DFT results

r2SCAN with HSE06 band edges predicts that the Nb–BAs(110) interface (remark: this method failed a lab check: a barrier's change between two contacts on one III–V crystal; this method failed a lab check: a barrier's change between two nitrides or other such compounds on Si or Ge) has an n-SBH of 1.24 eV and a p-SBH of 0.52 eV.
r2SCAN+rVV10 with HSE06 band edges predicts that W(110) [Im3̄m] on a Ca₂Nb₂O₇(110) [Fd3̄m] substrate (remark: this method failed a lab check: a barrier's change between two metals on one substrate) has an n-SBH of 0.42 eV and a p-SBH of 2.50 eV.
r2SCAN with HSE06 band edges gives PdIn on AlGaAs2(001) (remark: this method failed a lab check: a barrier's change between two contacts on one III–V crystal; this method failed a lab check: a barrier's change between two nitrides or other such compounds on Si or Ge) an n-SBH of 0.97 eV and a p-SBH of 0.77 eV.
r2SCAN with HSE06 band edges gives the HfH₂–β-Ga₂O₃(001) interface (remark: this method failed its lab check) an n-SBH of -0.02 eV and a p-SBH of 4.20 eV.